First-principles data

PW6B95-D3(BJ)//ωB97X-D3(BJ) run on gas-phase ScBr3···Al(CH3)2Cl adduct formed prior to ligand exchange to ScBr2Cl and Al(CH3)2Br, 2S+1 = 1 (remark: not checked against measurements) finished: H_rel (298 K, separated reactants as zero) = -128.9 kJ/mol
PBEsol on HSE06 geometries run on 4H-silicon carbide, silicon-site vacancy next to magnesium substituting for silicon (V_Si–Mg_Si), polytype: 4H, charge: +1, electron spin: 3/2, sites: quasi-cubic Si + quasi-cubic Si, symmetry: ~C1 (remark: such values missed their lab check; a state with opposed spins is lower; the ground state is unsure; not corrected for spin contamination; values under 150 MHz may be the supercell's) finished: DSS = -811 MHz, magnitude of the spin-spin contribution to the fine-structure parameter E = 45 MHz